crystal & symmetry & functional & result \\
\hline
RbGaSnTe3 & Cmcm & r2SCAN+rVV10 & interband imaginary permittivity ε″ at 3 eV 9.6; interband imaginary permittivity ε″ at 5 eV 9.1 \\
HfPd$_{4}$Pt$_{3}$ & No. 71 & r²SCAN & bulk modulus B 210 GPa \\
Ba$_{2}$CuMnAl$_{2}$F$_{14}$ & No. 15 & r2SCAN+U & DOS effective mass m$_{d}$* of the conduction band 16 m_e; effective density of states in the conduction band at room temperature 1.6e+21 cm^-3; energy difference from the first conduction band to the next with the same spin 0.00 eV; energy of the opposite-spin conduction band minimum above the CBM 3.98 eV; density-of-states mass m$_{d}$* for holes 15 m_e; VB effective density of states at room temperature 1.5e+21 cm^-3 \\
Cs$_{2}$VBr$_{4}$Cl$_{2}$ & No. 69 & r2SCAN+U+rVV10 & fully spin-polarised energy range at the top of the valence band 0.00 eV; opposite-spin conduction band edge above the CBM 0.89 eV \\
Re$_{5}$Co$_{2}$P$_{12}$ & No. 58 & r²SCAN & Re-5d N(E$_{F}$) per eV per Re atom 0.38; Co-3d N(E$_{F}$) per eV per Co atom 0.47; P-3p N(E$_{F}$) per eV per P atom 0.12 \\
MgPtSn & No. 62 & r²SCAN & ω$_{p}$ 4.46 eV; RMS Fermi velocity 7.69 ×10⁵ m/s; ρ·λ 20.3 ×10⁻¹⁶ Ω m²; lowest free-carrier plasma energy 3.71 eV; maximum plasma frequency 5.17 eV; resistivity scaling figure of merit ρλ for the best axis 15.1 ×10⁻¹⁶ Ω m² \\
CaYPS & No. 160 & r²SCAN & C11 139 GPa; C12 35.8 GPa; C13 40.7 GPa; C33 124 GPa; C44 54.3 GPa; C14 9.2 GPa \\
BaAu$_{3}$Sn & No. 107 & r²SCAN & perceptual lightness L* 82; redness (a*) -2; CIELAB yellow-blue coordinate b* 7; chroma C* 7 \\
HgMn$_{4}$Br$_{8}$ & No. 166 & r2SCAN+U+rVV10 shifted to the HSE06 gap & optical absorption edge at 1 μm⁻¹ (direct transitions only) 3.93 eV; computed absorption onset relative to the band gap 0.77 eV; optical absorption edge at 10 μm⁻¹ (direct transitions only) 4.56 eV; α$_{direct}$ at λ = 589 nm 0.00 per μm; ideal solar cell efficiency η (thickness L = 0.5 μm, direct absorption) 0.5 % \\
Sn$_{2}$AsTe & No. 164 & r2SCAN+rVV10 & Fermi-level DOS including spin-orbit effects 0.50 per eV per atom \\
Pt$_{9}$SnSb$_{2}$ & No. 10 & r²SCAN & Pt-5d N(E$_{F}$) per eV per Pt atom 0.43; Sn-5s N(E$_{F}$) per eV per Sn atom 0.041; Sn-5p N(E$_{F}$) per eV per Sn atom 0.11; Sb-5s N(E$_{F}$) per eV per Sb atom 0.079; Sb-5p N(E$_{F}$) per eV per Sb atom 0.49 \\
LaAl2 & Imma & r²SCAN & interband imaginary permittivity ε″ at 3 eV 18; interband imaginary permittivity ε″ at 5 eV 8.7 \\